First-principles data

With LDA, we obtain for substitutional indium on the aluminum site (In_Al) in L12 TiAl3 (substituted fraction x = 1/24) a density of states N(E) averaged over approximately EF ± 0.4 eV of 0.561 states/eV per atom.